Calculated properties

crystal  space group  case  functional  remark  result
six-coordinated surface site of ScF3(100)  -  reaction Sc* + pyridine(g) → Sc(py)* (py = pyridine) at a top Sc atom (originally bonded to 6 F), 1.62 nm² cell  HSE06-D3(BJ)//r²SCAN+rVV10  not checked against measurements; a state may be metastable  ΔE_rxn for the ligand-uptake step -1.37 eV
monoclinic O2Zr  P2_1/c, no. 14  point defect Pt_Zr, charge -1, spin 1/2, about C1 symmetry, nucleus: O with 1 Pt at 1.98 Å and 2 Zr at 2.02 to 2.15 Å, 1.98 Å from the atom with the most spin  DD-PBE0 on HSE06 geometries  this charge is never the stable one  isotropic ¹⁷O hyperfine constant A_iso -7.86 MHz; anisotropic ¹⁷O hyperfine coupling constant b (A∥ = a + 2b) -2.16 MHz; quadrupolar coupling constant χ of oxygen-17 -5.68 MHz; spin-up minus spin-down electron count in the atom's Voronoi cell 0.011 electrons
non-crystalline Ga-Zn oxide of metal composition Ga:Zn = 5:1  -  O atom (of a hydroxyl; neighbours Ga at 1.89 Å (which has 4 O), Ga at 1.94 Å (4 O); H at 0.968 Å; 0.97 Å from the defect) at interstitial H (charge +1; as a hydroxyl; nearest metals Ga at 2.5 Å, Ga at 2.6 Å, Ga at 3.1 Å, Ga at 3.4 Å and Ga at 3.5 Å)  HSE06 on r²SCAN geometries  such values missed their lab check; a learned potential made the glass  ¹⁷O C_Q 8.41 MHz; η (EFG) 0.61
a single H adatom on Ir(100)  -  -  GGA-PBEsol  not checked against measurements  adatom adsorption energy E_ads (gas-phase atom as zero, negative if bound) -3.148 eV
Si30B8O72 model of borosilicate glass with four B for every 15 Si  -  reaction Si-O + NH3 → Si-NH2 + H-O of one molecule with one Si-O bond, mean over 3 typical bonds  rev-vdW-DF2 on r²SCAN+rVV10 geometries  barely checked against measurements; the glass is a bond-switching model; probably about 0.2 eV too low, to judge by coupled cluster on molecules  transition-state energy relative to the gas-phase molecule and pristine glass 1.44 eV
adjacent Hf-on-Mo and O-on-S substitution pair in suspended monolayer 2H-MoS2  -  -  rev-vdW-DF2  not checked against measurements  formation energy when neutral (from hcp Hf, O2 gas, bcc Mo and α-S) -2.08 eV
low-cristobalite SiO2(101) carrying 4.9 single (Q³) SiOH groups per 100 Å²  -  reaction In-O-H* + SiMe3(NMe2) → In-O-SiMe3* + HNMe2 (next cycle's ligand exchange; following O-H* + InMe3 → O-InMe2* + CH4 and then O-InMe2* + H2O → O-InMe(OH)* + CH4 and then O-InMe(OH)* + H2O → O-In(OH)2* + CH4; the grafted In is bonded to one O and one OH of the surface), 1.63 nm² cell  r²SCAN+rVV10  the saddle covers only a later part of the step; the starting surface has a lower form  Δμ⊥ per cell (TS minus unreacted surface, positive toward vacuum) 0.10 e Å
cassiterite (O2Sn)  -  point defect Mo_Sn, net spin 0 μB at charge +2 and 1 μB at charge +1  HSE06 + one-dimensional multiphonon theory  other routes probably dominate; such values missed their lab check badly, and real capture can be far faster  σn (direct multiphonon, 300 K, q = +2) 4.2e-16 cm²; σn (direct multiphonon, 150 K, q = +2) 3.8e-16 cm²; σn (direct multiphonon, 450 K, q = +2) 5.8e-16 cm²; Cn (300 K, direct multiphonon capture, defect charge q = +2 before capture) 1e-08 cm³/s; activation energy of the electron capture cross-section near 300 K, charge state +2 0.02 eV